Calculated properties

When the Li23 Sr6(111) surface in #225 (top layer 3 Li, then Li) is calculated with r2SCAN meta-GGA, the vacuum work function is 2.90 eV.